{"compound": "AbbA BaC-stacked ZrSSe/GaSe heterobilayer with ZrSSe on top, ordered S-Zr-Se from the bottom", "system": "sites labeled bottom to top, uppercase for anions and lowercase for cations, strained to the same lattice parameter", "method": "optB86b-vdW", "remark": "not checked against measurements", "computed energy band gap [eV]": 0.69}
{"compound": "metal–insulator–metal stack (P42/nmc HfO₂ (100) film, TiN (111) electrodes with N termination, short-circuited)", "system": "8 cation planes, clamped to the polar-phase lattice, pseudocubic indexing, fourfold axis in-plane along the polar phase's long axis, rock-salt TiN electrodes lattice-matched to the film, ideally abrupt, monodomain", "method": "LDA on r2SCAN+rVV10 geometries", "remark": "not checked against measurements; an electrode reconstructed; an electrode reconstructed in the reference capacitor", "relative energy E_rel (reference: same electrode/film/electrode stack with a polar film) [meV per formula unit]": 155, "interfacial and field component of the energy relative to the capacitor with a polar film [J/m2]": 0.73}